Computed values

LAK on r2SCAN geometries run on amorphous indium gallium zinc oxide with an atomic ratio of In:Ga:Zn = 1:1:2, O atom (bonded to 2 Ga and 1 Zn at 1.85 to 1.95 Å), pristine, quenched model 3 (remark: such values missed their lab check; a learned potential made the glass) finished: C_Q (e²qQ/h) of ¹⁷O = 3.34 MHz
r2SCAN run on non-crystalline InGaZnO4 formed by cooling at 270 kelvin per picosecond, O atom (bonded to 1 In, 2 Ga and 1 Zn; 2.53 Å from the defect) at an O vacancy holding one H (charge +1; as H on metal; the missing O was bonded to 1 In and 2 Zn; nearest metals Zn at 1.8 Å, In at 2.2 Å, Zn at 2.3 Å, In at 2.8 Å and Ga at 3.1 Å) (remark: such values missed their lab check; a learned potential made the glass; includes a lasting rearrangement of the glass) finished: C_Q (e²qQ/h) of ¹⁷O = 1.76 MHz, EFG tensor asymmetry = 0.09
r2SCAN run on amorphous indium gallium zinc oxide with an atomic ratio of In:Ga:Zn = 10:1:1, O atom (neighbours In at 2.04 Å (which has 5 O), In at 2.08 Å (5 O), In at 2.22 Å (5 O); 2.71 Å from the defect) at interstitial H (charge -1; as H on metal; nearest metals In at 1.8 Å, In at 1.8 Å, In at 3.2 Å, In at 3.3 Å and In at 3.5 Å) (remark: such values missed their lab check; a learned potential made the glass; usually not the lowest form at this charge; includes a lasting rearrangement of the glass; the sign means little, as η is near 1) finished: C_Q (e²qQ/h) of ¹⁷O = 4.67 MHz, EFG tensor asymmetry = 0.93
HSE06 on r2SCAN geometries run on amorphous indium gallium zinc oxide with an atomic ratio of In:Ga:Zn = 1:3:2, O atom (bonded to 1 In, 1 Ga and 1 Zn; 2.98 Å from the defect) at an O vacancy holding one H (charge +1; as H on metal; the missing O was bonded to 3 Ga; nearest metals Ga at 1.7 Å, Ga at 1.9 Å, Ga at 2.0 Å, Zn at 3.5 Å and Zn at 3.5 Å) (remark: such values missed their lab check; a learned potential made the glass) finished: C_Q (e²qQ/h) of ¹⁷O = 5.05 MHz
r2SCAN with semicore states run on amorphous-phase Ga2O3, O atom (bonded to 2 Ga at 1.77 to 1.80 Å), pristine, quenched model 4 (remark: such values missed their lab check; a learned potential made the glass) finished: C_Q (e²qQ/h) of ¹⁷O = -4.37 MHz
HSE06 on r2SCAN geometries run on amorphous In-Ga-Zn oxide (In:Ga:Zn = 2:1:2), O atom (bonded to 3 In and 1 Zn; 2.70 Å from the defect) at interstitial H (charge -1; as H on metal; nearest metals Zn at 1.7 Å, In at 1.8 Å, In at 2.4 Å, In at 3.1 Å and Zn at 3.6 Å) (remark: such values missed their lab check; a learned potential made the glass; usually not the lowest form at this charge) finished: C_Q (e²qQ/h) of ¹⁷O = -2.03 MHz
LAK on r2SCAN geometries run on amorphous indium gallium zinc oxide with an atomic ratio of In:Ga:Zn = 3:1:2, O atom (bonded to 1 In, 1 Ga and 1 Zn; 2.75 Å from the defect) at an O vacancy holding one H (charge +1; as H on metal; the missing O was bonded to 2 In and 1 Ga; nearest metals Ga at 1.8 Å, In at 2.2 Å, In at 2.4 Å, Ga at 3.4 Å and Zn at 3.5 Å) (remark: such values missed their lab check; a learned potential made the glass) finished: C_Q (e²qQ/h) of ¹⁷O = 4.73 MHz
LAK on r2SCAN geometries run on amorphous indium gallium zinc oxide with an atomic ratio of In:Ga:Zn = 4:2:3, O atom (bonded to 2 In, 1 Ga and 1 Zn; 2.85 Å from the defect) at interstitial H (charge -1; as a hydroxyl; nearest metals Zn at 2.4 Å, In at 2.6 Å, In at 2.6 Å, In at 3.0 Å and In at 3.0 Å) (remark: such values missed their lab check; a learned potential made the glass; it may ionize in a larger cell; metals trap two of the electrons, and in HSE06 such forms are almost never as stable as charge +1; includes a lasting rearrangement of the glass; the sign means little, as η is near 1) finished: C_Q (e²qQ/h) of ¹⁷O = -3.15 MHz
r2SCAN with semicore states run on amorphous In-Zn-O with In:Zn = 1:1, O atom (bonded to 3 In and 1 Zn at 1.98 to 2.38 Å), pristine, quenched model 2 (remark: such values missed their lab check; a learned potential made the glass) finished: C_Q (e²qQ/h) of ¹⁷O = 2.99 MHz
r2SCAN run on amorphous Ga-Zn-O with Ga:Zn = 1:1, O atom (bonded to 2 Ga and 1 Zn at 1.85 to 2.05 Å), pristine, quenched model 2 (remark: such values missed their lab check; a learned potential made the glass) finished: C_Q (e²qQ/h) of ¹⁷O = 5.49 MHz, EFG tensor asymmetry = 0.33
LAK on r2SCAN geometries run on amorphous indium gallium zinc oxide with an atomic ratio of In:Ga:Zn = 1:3:6, O atom (bonded to 1 Ga and 2 Zn; 3.04 Å from the defect) at interstitial H (charge +1; as a hydroxyl; nearest metals Zn at 2.5 Å, Zn at 2.5 Å, In at 2.7 Å, Ga at 2.9 Å and Zn at 3.0 Å) (remark: such values missed their lab check; a learned potential made the glass; the structure isn't a minimum in HSE06) finished: C_Q (e²qQ/h) of ¹⁷O = 3.75 MHz
LAK on r2SCAN geometries run on amorphous indium gallium zinc oxide with an atomic ratio of In:Ga:Zn = 2:1:1, O atom (bonded to 2 In, 1 Ga and 1 Zn; 2.86 Å from the defect) at interstitial H (charge +1; as a hydroxyl; nearest metals Ga at 2.4 Å, In at 2.5 Å, Zn at 2.6 Å, In at 2.6 Å and Zn at 3.0 Å) (remark: such values missed their lab check; a learned potential made the glass) finished: C_Q (e²qQ/h) of ¹⁷O = 2.06 MHz
r2SCAN run on amorphous indium gallium zinc oxide with an atomic ratio of In:Ga:Zn = 5:1:6, O atom (bonded to 4 In; 3.17 Å from the defect) at an O vacancy holding one H (charge +1; as H on metal; the missing O was bonded to 4 In; nearest metals In at 1.9 Å, In at 2.3 Å, In at 2.3 Å, In at 2.4 Å and In at 3.8 Å) (remark: such values missed their lab check; a learned potential made the glass; the sign means little, as η is near 1) finished: C_Q (e²qQ/h) of ¹⁷O = -1.55 MHz, EFG tensor asymmetry = 0.99
r2SCAN run on amorphous Ga-Zn-O with Ga:Zn = 5:1, O atom (bonded to 3 Ga; 3.45 Å from the defect) at interstitial H (charge -1; as a hydroxyl; nearest metals Ga at 2.6 Å, Zn at 2.7 Å, Ga at 3.1 Å, Ga at 3.2 Å and Ga at 3.3 Å) (remark: such values missed their lab check; a learned potential made the glass; metals trap two of the electrons, and in HSE06 such forms are almost never as stable as charge +1; includes a lasting rearrangement of the glass) finished: C_Q (e²qQ/h) of ¹⁷O = 5.53 MHz, EFG tensor asymmetry = 0.05
r2SCAN run on amorphous In-Zn-O with In:Zn = 1:3, O atom (of a hydroxyl; neighbours Zn at 1.95 Å (which has 4 O), Zn at 1.98 Å (4 O), In at 2.28 Å (4 O); H at 1.030 Å; 1.03 Å from the defect) at interstitial H (charge -1; as a hydroxyl; nearest metals Zn at 2.3 Å, Zn at 2.3 Å, Zn at 2.4 Å, Zn at 2.5 Å and Zn at 2.7 Å) (remark: such values missed their lab check; a learned potential made the glass; it may ionize in a larger cell; metals trap two of the electrons, and in HSE06 such forms are almost never as stable as charge +1; includes a lasting rearrangement of the glass) finished: C_Q (e²qQ/h) of ¹⁷O = -3.21 MHz, EFG tensor asymmetry = 0.07
HSE06 on r2SCAN geometries run on amorphous In-Zn-O with In:Zn = 1:2, O atom (bonded to 2 In and 2 Zn at 1.97 to 2.20 Å) (the higher in coupling of 2 such), pristine, quenched model 1 (remark: such values missed their lab check; a learned potential made the glass) finished: C_Q (e²qQ/h) of ¹⁷O = 2.07 MHz